Calculated properties

At the harmonic transition-state theory on r2SCAN+rVV10//rev-vdW-DF2 level, the decomposition of surface-bound Rh(CH2CHCH2)(CO)2 to surface-bound Rh(CH2CHCH)(CO)2 and H on Rh(211) with 7.5 coadsorbed CO per nm² (in-plane cell area 1.07 nm²) (remark: the same calculation in rev-vdW-DF2 missed its lab check on clean surfaces' barriers; the barrier may be too high, as the path starts above the reactants' lowest state; the layer rearranges into a higher form than its reference, and a lower one may exist; the slab's lower magnetic state isn't used; may be too fast, as any rise to the separated fragments isn't counted) shows a log10 γ (reaction probability per gas-phase collision with the surface, no blocking by the layer, 300 °C) of 0.0. At the harmonic transition-state theory on RPBE//rev-vdW-DF2 level, the reaction SiCl4* → SiCl3* + Cl* on Ru/Si-terminated CsCl-type RuSi(110) precovered with 14.4 Si per nm² (0.97 nm² cell) (remark: DFT didn't follow the whole path) shows a log10 of the reaction probability per gas-surface collision at 300 °C of -15.6. At the harmonic transition-state theory on RPBE//rev-vdW-DF2 level, CH3CH2I* → C2H5* + I* over Mo(110) carrying 1.1 PhMe/nm² (in-plane cell area 1.75 nm²) (remark: any barrier to entering the layer is left out; further bonds break past the saddle) shows a log10 γ (reaction probability per gas-phase collision with the surface, no blocking by the layer, 300 °C) of -1.3. At the harmonic transition-state theory on optB88-vdW//rev-vdW-DF2 level, the reaction CH4* → CH3* + H* on Al-terminated Al3Ti(110) precovered with 8.6 CH3 per nm² (1.4 nm² cell) (remark: the same calculation in rev-vdW-DF2 missed its lab check on clean surfaces' barriers; the layer has a lower arrangement that the search missed; the surface itself rearranges; counts from the reactant's rearranged layer; the top may be too high, as its layer is in a higher form than the reactant's; the layer is metastable) shows a log10 γ (reaction probability per gas-phase collision with the surface, no blocking by the layer, 300 °C) of -25.6. At the harmonic transition-state theory on RPBE//rev-vdW-DF2 level, the splitting of surface-bound Ti(CH3)Cl3 into surface-bound Ti(CH2)Cl3 and one hydrogen adatom on the Si termination of C54-TiSi2(111) precovered with CH3 at an areal density of 8.8 nm⁻² (in-plane cell area 1.36 nm²) (remark: the surface itself rearranges; the layer rearranges into a higher form than its reference, and a lower one may exist; may include a further rebuilding of the surface; may be too fast, as any rise to the separated fragments isn't counted) shows a log10 γ (reaction probability per gas-phase collision with the surface, no blocking by the layer, 300 °C) of -40.1. According to harmonic transition-state theory on RPBE//rev-vdW-DF2, the reaction AlH3(N(CH3)3)* → AlH3* + N(CH3)3* on Al/Rh-terminated RhAl(110) precovered with 15.8 Al per nm² (in-plane cell area 1.01 nm²) (remark: the barrier may be too high, as the path starts above the reactants' lowest state; the surface itself rearranges; may be too fast, as any rise to the separated fragments isn't counted) has a log10 of the reaction probability per gas-surface collision at 300 °C of -4.9. At the harmonic transition-state theory on RPBE//rev-vdW-DF2 level, the reaction Ir(MeCp)(chd)* → Ir(chd)* + (MeCp)* on Ir(211) precovered with 7.7 CO per nm² (1.82 nm² cell, chd: 1,3-cyclohexadiene) (remark: any barrier to entering the layer is left out; may be too fast, as any rise to the separated fragments isn't counted) shows a log10 γ (reaction probability per gas-phase collision with the surface, no blocking by the layer, 300 °C) of -40.5. At the harmonic transition-state theory on RPBE//rev-vdW-DF2 level, the reaction Co(acac)3* → Co(CH3C(O)CHC(CH2)O)(acac)2* + H* on Co/Si-terminated CoSi(100) precovered with 1.3 acac per nm² (1.56 nm² cell, acac: acetylacetonate) (remark: any barrier to entering the layer is left out; may be too fast, as any rise to the separated fragments isn't counted) shows a log10 γ (reaction probability per gas-phase collision with the surface, no blocking by the layer, 300 °C) of -42.4. At the harmonic transition-state theory on optB88-vdW//rev-vdW-DF2 level, MoI4* → MoI3* + I* on the Si-terminated Mo3Si(110) surface with 7.4 CH3/nm² preadsorbed (in-plane cell area 1.35 nm²) (remark: the same calculation in rev-vdW-DF2 missed its lab check on clean surfaces' barriers; the layer has a lower arrangement that the search missed; the layer rearranges into a higher form than its reference, and a lower one may exist; any barrier to entering the layer is left out; only an estimate, as no saddle converged; may be too fast, as any rise to the separated fragments isn't counted) shows a log10 γ (reaction probability per gas-phase collision with the surface, no blocking by the layer, 300 °C) of -6.3. At the harmonic transition-state theory on optB88-vdW//rev-vdW-DF2 level, WCl5(ads) → WCl4(ads) + Cl(ads) on Si-terminated tetragonal WSi2(112), CH3-precovered at 4.8 nm⁻² (in-plane cell area 1.24 nm²) (remark: the same calculation in rev-vdW-DF2 missed its lab check on clean surfaces' barriers; the surface itself rearranges; the layer rearranges into a higher form than its reference, and a lower one may exist; getting through the layer probably has a higher barrier; may be too fast, as any rise to the separated fragments isn't counted) shows a log10 γ (reaction probability per gas-phase collision with the surface, no blocking by the layer, 300 °C) of -5.0. According to harmonic transition-state theory on RPBE//rev-vdW-DF2, the elementary step SiH2Cl2* → SiH2Cl* + Cl* on the Cl-precovered (9.1 per nm²) Si-terminated NbSi2(10-12) surface (in-plane cell area 1.53 nm²) (remark: the layer has a lower arrangement that the search missed; the surface itself rearranges; counts from the reactant's rearranged layer; the top may be too high, as its layer is in a higher form than the reactant's; the search may have missed a lower arrangement of the layer; may include a further rebuilding of the surface; any barrier to entering the layer is left out; only an estimate, as no saddle converged) has a log10 γ (reaction probability per gas-phase collision with the surface, no blocking by the layer, 300 °C) of -32.9. According to harmonic transition-state theory on r2SCAN+rVV10//rev-vdW-DF2, the reaction Ru(dmbd)(CO)3* → Ru(dmbd)(CO)2* + CO* on Al-terminated RuAl(100) precovered with 22.3 Ru per nm² (1.61 nm² cell, dmbd: 2,3-dimethylbutadiene) (remark: the same calculation in rev-vdW-DF2 missed its lab check on clean surfaces' barriers; may include the slab's own magnetism; the search may have missed a lower arrangement of the layer; may be too fast, as any rise to the separated fragments isn't counted) has a log10 of the reaction probability per gas-surface collision at 300 °C of 0.0. According to harmonic transition-state theory on RPBE//rev-vdW-DF2, the reaction SiH3CH3* → SiH2CH3* + H* on Si-terminated CoSi2(111) precovered with 2.7 Me-amd per nm² (1.49 nm² cell, Me-amd: N,N'-dimethylacetamidinate) (remark: the layer has a lower arrangement that the search missed; counts from the reactant's rearranged layer; the top may be too high, as its layer is in a higher form than the reactant's) has a log10 γ (reaction probability per gas-phase collision with the surface, no blocking by the layer, 300 °C) of -19.9. According to harmonic transition-state theory on optB88-vdW//rev-vdW-DF2, the reaction HCOOH* → HCO* + OH* on Ru(10-15) precovered with 1.2 dmbd per nm² (1.69 nm² cell, dmbd: 2,3-dimethylbutadiene) (remark: the same calculation in rev-vdW-DF2 missed its lab check on clean surfaces' barriers; any barrier to entering the layer is left out) has a log10 γ (reaction probability per gas-phase collision with the surface, no blocking by the layer, 300 °C) of 0.0. At the harmonic transition-state theory on rev-vdW-DF2 level, the reaction Cu(hfac)2* → Cu(hfac)* + hfac* on Al-terminated θ-CuAl2(001) precovered with 10.9 H per nm² (1.83 nm² cell, hfac: hexafluoroacetylacetonate) (remark: this method missed its lab check on clean surfaces' barriers; the saddle has no imaginary mode on a rigid slab; the surface itself rearranges; the layer rearranges into a higher form than its reference, and a lower one may exist; may be too fast, as any rise to the separated fragments isn't counted) shows a log10 γ (reaction probability per gas-phase collision with the surface, no blocking by the layer, 300 °C) of 0.0. According to harmonic transition-state theory on rev-vdW-DF2, *Al(CH3)2Cl → *Al(CH3)Cl + *CH3 on Al3Sc(111) (Al/Sc-terminated, Sc precoverage 10.3 nm⁻²) (in-plane cell area 1.16 nm²) (remark: this method missed its lab check on clean surfaces' barriers; the barrier may be too high, as the path starts above the reactants' lowest state; may be too fast, as any rise to the separated fragments isn't counted) has a log10 of the reaction probability per gas-surface collision at 300 °C of 0.0. At the harmonic transition-state theory on r2SCAN+rVV10//rev-vdW-DF2 level, MoO2Br2(ads) → MoOBr2(ads) + O(ads) on MoSi2(112) (tetragonal, Si termination, Br precoverage 6.5 nm⁻²) (in-plane cell area 1.24 nm²) (remark: the same calculation in rev-vdW-DF2 missed its lab check on clean surfaces' barriers; the layer has a lower arrangement that the search missed; the saddle has no imaginary mode on a rigid slab; the surface itself rearranges; may be too fast, as any rise to the separated fragments isn't counted) shows a log10 γ (reaction probability per gas-phase collision with the surface, no blocking by the layer, 300 °C) of 0.0. According to harmonic transition-state theory on r2SCAN+rVV10//rev-vdW-DF2, CO* → C* + O* at the Si-terminated TaSi2(10-12) surface covered beforehand by 15.7 Si per square nanometre (in-plane cell area 1.53 nm²) (remark: the same calculation in rev-vdW-DF2 missed its lab check on clean surfaces' barriers; the layer has a lower arrangement that the search missed; the saddle has no imaginary mode on a rigid slab; the surface itself rearranges; the layer is metastable) has a log10 of the reaction probability per gas-surface collision at 300 °C of -0.7. According to harmonic transition-state theory on RPBE//rev-vdW-DF2, AlH2(acac)* → AlH2* + acac* on Co(0001) (acac: acetylacetonate) (remark: the path may rise further; only an estimate, as no saddle converged; a reactant or product has no intact minimum) has a log10 of the reaction probability per gas-surface collision at 300 °C of -17.5. At the harmonic transition-state theory on r2SCAN+rVV10//rev-vdW-DF2 level, SiHCl3* dissociating into SiHCl2* and Cl* on Ni/Si-terminated NiSi (111) precovered with 1.9 1-dimethylamino-2-propoxide per square nanometre (1.54 nm² cell, dmap: 1-dimethylamino-2-propoxide) (remark: the same calculation in rev-vdW-DF2 missed its lab check on clean surfaces' barriers; the layer has a lower arrangement that the search missed; any barrier to entering the layer is left out; the saddle is mainly another motion than the bond's breaking) shows a log10 γ (reaction probability per gas-phase collision with the surface, no blocking by the layer, 300 °C) of -5.1. According to harmonic transition-state theory on optB88-vdW//rev-vdW-DF2, AlI* dissociation to Al* + I* on O-precovered (6.6 nm⁻²) Al/Co-terminated CoAl(110) (in-plane cell area 0.91 nm²) (remark: the same calculation in rev-vdW-DF2 missed its lab check on clean surfaces' barriers; any barrier to entering the layer is left out) has a log10 γ (reaction probability per gas-phase collision with the surface, no blocking by the layer, 300 °C) of 0.0. According to harmonic transition-state theory on optB88-vdW//rev-vdW-DF2, PtCl2(CO)2* scission to PtCl(CO)2* + Cl* on Si-terminated PtSi (011) (axis convention b < a < c) precovered by 15.8 Si nm⁻² (in-plane cell area 1.58 nm²) (remark: the same calculation in rev-vdW-DF2 missed its lab check on clean surfaces' barriers; the barrier may be too high, as the path starts above the reactants' lowest state; the saddle has no imaginary mode on a rigid slab; the search may have missed a lower arrangement of the layer; the saddle is mainly another motion than the bond's breaking; may be too fast, as any rise to the separated fragments isn't counted) has a log10 of the reaction probability per gas-surface collision at 300 °C of 0.0. At the harmonic transition-state theory on optB88-vdW//rev-vdW-DF2 level, the reaction Al(CH3)3* → Al(CH3)2* + CH3* on Al-terminated γ-TiAl(110) precovered with 4.4 N(CH3)2 per nm² (in-plane cell area 1.37 nm²) (remark: the same calculation in rev-vdW-DF2 missed its lab check on clean surfaces' barriers; the saddle has no imaginary mode on a rigid slab; the layer rearranges into a higher form than its reference, and a lower one may exist) shows a log10 γ (reaction probability per gas-phase collision with the surface, no blocking by the layer, 300 °C) of -15.4. According to harmonic transition-state theory on RPBE//rev-vdW-DF2, the reaction NiCl2* → NiCl* + Cl* on Si-terminated NiSi2(111) precovered with 6.1 I per nm² (1.15 nm² cell) (remark: any barrier to entering the layer is left out; further bonds break past the saddle) has a log10 γ (reaction probability per gas-phase collision with the surface, no blocking by the layer, 300 °C) of 0.0.